Computed values

crystal  symmetry  system  method  remark  energy relative to the I212121 order [meV/atom]
CuAlSTe  Pmm2, orthorhombic  -  DFT (PBEsol)  doubtful: it relaxed to a cell whose proportions differ from the given one's by over 8%  6.819
AgGaSO  P1, triclinic  P1 ordered phase, 60% dissimilar pairs  SevenNet-0 (machine-learned potential)  doubtful: a label or description may not fit the structure that was computed  -1.033
MgSiAsP  Cc  P1 order with 67% unlike pairs  SCAN  -  -2.715
MgSnCSe  Aem2  -  r2SCAN meta-GGA  -  52.97